{"compound": "rhombohedral Hf5Al2C3", "space_group": "R-3m", "method": "the Boltzmann equation for a metal (r²SCAN, scaled by Ziman's formula, with PBEsol's spin-orbit correction)", "Ziman resistivity ρe-ph at T = 77 K (r²SCAN plus SOC correction, if any) [micro-ohm cm]": 2.74}
{"compound": "rhombohedral Zr5As2Te4", "space_group": "R-3m", "method": "the Boltzmann equation for a metal (r²SCAN, scaled by Ziman's formula, with PBEsol's spin-orbit correction)", "Ziman resistivity ρe-ph at T = 77 K (r²SCAN plus SOC correction, if any) [micro-ohm cm]": 22.92}
{"compound": "orthorhombic Th2Hg3Sn3", "space_group": "Pmmm", "system": "spin-orbit: if heavy", "method": "the Boltzmann equation for a metal (r²SCAN, scaled by Ziman's formula, with PBEsol's spin-orbit correction)", "Ziman resistivity ρe-ph at T = 77 K (r²SCAN plus SOC correction, if any) [micro-ohm cm]": 7.59}
{"compound": "Ti2SnC MAX phase", "system": "spin-orbit: if heavy", "method": "the Boltzmann equation for a metal (r²SCAN, scaled by Ziman's formula, with PBEsol's spin-orbit correction)", "Ziman resistivity ρe-ph at T = 77 K (r²SCAN plus SOC correction, if any) [micro-ohm cm]": 1.43}
{"compound": "trigonal Ta2N", "space_group": "P-3m1", "method": "the Boltzmann equation for a metal (r²SCAN, scaled by Ziman's formula, with PBEsol's spin-orbit correction)", "Ziman resistivity ρe-ph at T = 77 K (r²SCAN plus SOC correction, if any) [micro-ohm cm]": 2.87}
{"compound": "tetragonal Hf2Pd", "space_group": "I4/mmm", "method": "the Boltzmann equation for a metal (r²SCAN, scaled by Ziman's formula, with PBEsol's spin-orbit correction)", "Ziman resistivity ρe-ph at T = 77 K (r²SCAN plus SOC correction, if any) [micro-ohm cm]": 3.61}
{"compound": "tetragonal BaPb6Sn2", "space_group": "P4/mmm", "method": "the Boltzmann equation for a metal (r²SCAN, scaled by Ziman's formula, with PBEsol's spin-orbit correction)", "Ziman resistivity ρe-ph at T = 77 K (r²SCAN plus SOC correction, if any) [micro-ohm cm]": 26.26}
{"compound": "Y4HfN5", "space_group": "I4", "method": "the Boltzmann equation for a metal (r²SCAN, scaled by Ziman's formula, with PBEsol's spin-orbit correction)", "Ziman resistivity ρe-ph at T = 77 K (r²SCAN plus SOC correction, if any) [micro-ohm cm]": 2.05}
{"compound": "Hf2CdN", "space_group": "P63/mmc", "method": "the Boltzmann equation for a metal (r²SCAN, scaled by Ziman's formula, with PBEsol's spin-orbit correction)", "Ziman resistivity ρe-ph at T = 77 K (r²SCAN plus SOC correction, if any) [micro-ohm cm]": 4.11}
{"compound": "HfCuGe2", "space_group": "P4/nmm", "method": "the Boltzmann equation for a metal (r²SCAN, scaled by Ziman's formula, with PBEsol's spin-orbit correction)", "Ziman resistivity ρe-ph at T = 77 K (r²SCAN plus SOC correction, if any) [micro-ohm cm]": 3.36}
{"compound": "tetragonal TlCu4S3", "space_group": "P4/mmm", "method": "the Boltzmann equation for a metal (r²SCAN, scaled by Ziman's formula, with PBEsol's spin-orbit correction)", "Ziman resistivity ρe-ph at T = 77 K (r²SCAN plus SOC correction, if any) [micro-ohm cm]": 20.23}
{"compound": "orthorhombic Sc3IrAg2", "space_group": "Cmmm", "method": "the Boltzmann equation for a metal (r²SCAN, scaled by Ziman's formula, with PBEsol's spin-orbit correction)", "Ziman resistivity ρe-ph at T = 77 K (r²SCAN plus SOC correction, if any) [micro-ohm cm]": 4.91}
{"compound": "PdSbTe", "space_group": "P213", "system": "spin-orbit: if heavy", "method": "the Boltzmann equation for a metal (r²SCAN, scaled by Ziman's formula, with PBEsol's spin-orbit correction)", "Ziman resistivity ρe-ph at T = 77 K (r²SCAN plus SOC correction, if any) [micro-ohm cm]": 6.29}
{"compound": "Ca2YAu3", "space_group": "Cmcm", "system": "spin-orbit: if heavy", "method": "the Boltzmann equation for a metal (r²SCAN, scaled by Ziman's formula, with PBEsol's spin-orbit correction)", "Ziman resistivity ρe-ph at T = 77 K (r²SCAN plus SOC correction, if any) [micro-ohm cm]": 4.87}
{"compound": "HgSb2", "space_group": "P-3m1", "method": "the Boltzmann equation for a metal (r²SCAN, scaled by Ziman's formula, with PBEsol's spin-orbit correction)", "Ziman resistivity ρe-ph at T = 77 K (r²SCAN plus SOC correction, if any) [micro-ohm cm]": 8.81}
{"compound": "Ta5Re3", "space_group": "P4/mmm", "method": "the Boltzmann equation for a metal (r²SCAN, scaled by Ziman's formula, with PBEsol's spin-orbit correction)", "Ziman resistivity ρe-ph at T = 77 K (r²SCAN plus SOC correction, if any) [micro-ohm cm]": 0.75}